Calculated properties

Within LAK on r²SCAN geometries, an O atom (bonded to 1 In, 1 Ga and 1 Zn at 1.82 to 2.12 Å) in amorphous In-Ga-Zn oxide (In:Ga:Zn = 1:3:2) (defect-free, quenched sample 3) (remark: such values missed their lab check; a learned potential made the glass) is found to have a NQCC C_Q for ¹⁷O of 5.25 MHz.
An O atom (bonded to 2 Ga and 2 Zn; 2.83 Å from the defect) at an O vacancy holding one H (charge +1; as H on metal; the missing O was bonded to 2 In, 1 Ga and 1 Zn; nearest metals In at 2.1 Å, Zn at 2.2 Å, Ga at 2.2 Å, In at 2.8 Å and Ga at 3.3 Å) in amorphous InGaZnO4 cooled from the melt at 3 K/ps was studied in HSE06 on r²SCAN geometries (remark: such values missed their lab check; a learned potential made the glass; includes a lasting rearrangement of the glass), where its NQCC C_Q for ¹⁷O equals 3.04 MHz.
Within r2SCAN, an O atom (bonded to 2 In and 1 Zn at 1.90 to 2.12 Å) in amorphous oxide of In and Zn in the atomic ratio 2:1 (pristine, quenched model 2) (remark: such values missed their lab check; a learned potential made the glass) is found to have a NQCC C_Q for ¹⁷O of 2.63 MHz and an asymmetry ηQ of the quadrupole coupling tensor of 0.24.
An O atom (bonded to 1 In and 2 Ga at 1.83 to 2.12 Å) in amorphous oxide of In and Ga in the atomic ratio 1:2 (pristine, quenched model 1) was studied in HSE06 on r²SCAN geometries (remark: such values missed their lab check; a learned potential made the glass), where its NQCC C_Q for ¹⁷O equals 6.16 MHz.
An O atom (bonded to 4 Ga; 2.77 Å from the defect) at interstitial H (charge -1; as a hydroxyl; nearest metals Ga at 2.5 Å, Ga at 2.5 Å, Ga at 2.6 Å, Ga at 2.7 Å and Ga at 2.7 Å) in amorphous Ga2O3 was studied in HSE06 on r²SCAN geometries (remark: such values missed their lab check; a learned potential made the glass; metals trap two of the electrons, and in HSE06 such forms are almost never as stable as charge +1; includes a lasting rearrangement of the glass), where its NQCC C_Q for ¹⁷O equals -4.36 MHz.
An O atom (bonded to 3 In and 1 Zn; to 3 In and 2 Zn without the defect; 2.68 Å from the defect) at an O vacancy holding two H (charge +2; as one H on metal and a hydroxyl; the missing O was bonded to 3 In and 1 Zn; nearest metals Zn at 2.1 Å, In at 2.1 Å, In at 2.2 Å, In at 2.7 Å and Zn at 2.8 Å) in amorphous oxide of In and Zn in the atomic ratio 1:3 was studied in LAK on r²SCAN geometries (remark: such values missed their lab check; a learned potential made the glass), where its NQCC C_Q for ¹⁷O equals 5.24 MHz.
Within LAK on r²SCAN geometries, an O atom (bonded to 2 In and 1 Zn; 3.30 Å from the defect) at interstitial H (charge +1; as a hydroxyl; nearest metals In at 2.3 Å, Zn at 2.5 Å, In at 2.6 Å, Zn at 3.0 Å and In at 3.1 Å) in In-Ga-Zn oxide (amorphous, 2:1:3 metal atomic ratio) (remark: such values missed their lab check; a learned potential made the glass) is found to have a NQCC C_Q for ¹⁷O of 3.35 MHz.
An O atom (bonded to 1 In, 2 Ga and 1 Zn; 3.34 Å from the defect) at interstitial H (charge -1; as H on metal; nearest metals Ga at 1.7 Å, Ga at 1.7 Å, Ga at 2.8 Å, Ga at 3.1 Å and Zn at 3.3 Å) in amorphous In-Ga-Zn oxide (In:Ga:Zn = 2:1:1) was studied in r2SCAN (remark: such values missed their lab check; a learned potential made the glass; usually not the lowest form at this charge), where its NQCC C_Q for ¹⁷O equals 2.88 MHz and its asymmetry ηQ of the quadrupole coupling tensor equals 0.89.